Simulation summary

reduced-density amorphous InGaZnO4 (ρ = 5.53 g cm⁻³), Ga atom (bonded to 4 O; to 5 O without the defect; 3.11 Å from the defect) at interstitial H (charge -1; as a hydroxyl; nearest metals Ga at 2.4 Å, Zn at 2.5 Å, Zn at 2.5 Å, Zn at 2.9 Å and Ga at 3.1 Å) | HSE06 on r2SCAN geometries (remark: such values missed their lab check; a learned potential made the glass; it may ionize in a larger cell; metals trap two of the electrons, and in HSE06 such forms are almost never as stable as charge +1; includes a lasting rearrangement of the glass) | NQCC C_Q for Ga-71: 13.1 MHz